With HSE06, we obtain for a near-interface V_As–H defect at Al2O3 on the cation-terminated In0.5Ga0.5As(001) surface (7.9 Å into In0.5Ga0.5As from interface 1 (cation-terminated top (001) face of In0.5Ga0.5As, in contact with Al2O3)) (remark: one site in one model; shallow levels aren't counted) a charge state with minimum formation energy at the In0.5Ga0.5As VBM of 2 e and an equilibrium charge state with E_F at the conduction band edge of In0.5Ga0.5As of 0.00 e.